Calculated properties

Crystal; Space group; System; Functional; Magnetic moment of V (on the site nearest the fault plane) [μB]; Magnetic moment of V (far from the fault) [μB]
TiN; Fm-3m; vanadium on a titanium site at a coherent twin boundary on (111) passing through the cation plane; DFT (r2SCAN); 0.76; 1.53